First-principles data

r²SCAN+D4 gives ScSe3 (Cmcm) a ΔHf of -1.15 eV atom⁻¹. r2SCAN meta-GGA predicts that orthorhombic GaLiSe2 has a ΔHf of -1.06 eV atom⁻¹. r²SCAN+U predicts that Nb8Co7Sr16TlO48 (Fm-3m) (spin polarization neglected) has a ΔHf of -2.76 eV atom⁻¹. r2SCAN meta-GGA predicts that Be2CaN2 (P-3m1) has a ΔHf of -1.18 eV atom⁻¹. r2SCAN meta-GGA predicts that Ti2CN (R-3m) has a ΔHf of -1.50 eV atom⁻¹. r2SCAN meta-GGA gives AlLu4N3 (P6_3/mmc) a ΔHf of -1.60 eV atom⁻¹. r2SCAN meta-GGA gives Pt3Ta (Pmmn) a ΔHf of -0.76 eV atom⁻¹. r2SCAN meta-GGA predicts that Zn2GeAs4 (Pnma) has a ΔHf of -0.17 eV atom⁻¹. r2SCAN meta-GGA gives Ti2WRe (Fm-3m) a ΔHf of -0.13 eV atom⁻¹. r2SCAN meta-GGA predicts that K2AgP (Cmcm) has a ΔHf of -0.45 eV atom⁻¹. r2SCAN meta-GGA gives Ta3Zn3N (Fd-3m) a ΔHf of -0.55 eV atom⁻¹. r2SCAN meta-GGA gives Al18Ga6Co3F (P1) (spin polarization neglected) a ΔHf of -0.23 eV atom⁻¹.